Computed values

B2GP-PLYP-D3(BJ)//ωB97X-D3(BJ) gives the gas-phase dissociative ionization e⁻ + GeMe3(iPr) → GeMe3 + iPr⁺ + 2 e⁻ (remark: not checked against measurements) a minimum energy thermochemically required for the reaction at 0 K of 10.48 eV. ωB97M-V//ωB97X-D3(BJ) predicts that the gas-phase ion-pair formation e⁻ + Fe(CO)2(NO) → Fe(CO)(NO)⁻ + CO⁺ + e⁻ (remark: not checked against measurements; spin-contaminated) has a minimum energy thermochemically required for the reaction at 0 K of 14.08 eV. PBE0-D3(BJ)//ωB97X-D3(BJ) predicts that the gas-phase dissociative electron attachment e⁻ + Mo(NtBu)F2 → Mo(NtBu)F⁻ + F (remark: not checked against measurements) has a minimum energy thermochemically required for the reaction at 0 K of 4.35 eV. r2SCAN-D4//ωB97X-D3(BJ) predicts that the gas-phase dissociative ionization e⁻ + MoCpF2 → MoCpF + F⁺ + 2 e⁻ (remark: not checked against measurements; a ground state's spin is unsure) has a minimum energy thermochemically required for the reaction at 0 K of 22.47 eV. B2GP-PLYP-D3(BJ)//ωB97X-D3(BJ) predicts that the gas-phase dissociative electron attachment e⁻ + BH(OiPr) → BH + OiPr⁻ (remark: not checked against measurements) has a minimum energy thermochemically required for the reaction at 0 K of 3.52 eV. B2GP-PLYP-D3(BJ)//ωB97X-D3(BJ) gives the reaction BF3(OH2)(g) + e⁻ → BF2(OH2)(g) + F⁻(g) (remark: not checked against measurements) a minimum energy thermochemically required for the reaction at 0 K of 3.98 eV. PBE0-D3(BJ)//ωB97X-D3(BJ) gives the gas-phase dissociative ionization e⁻ + TeMe(SiH3) → TeMe⁺ + SiH3 + 2 e⁻ (remark: not checked against measurements) a minimum energy thermochemically required for the reaction at 0 K of 10.91 eV. PBE0-D3(BJ)//ωB97X-D3(BJ) predicts that the gas-phase dissociative electron attachment e⁻ + V(O)Me2 → V(O)Me + CH3⁻ (remark: not checked against measurements) has a minimum energy thermochemically required for the reaction at 0 K of 2.51 eV.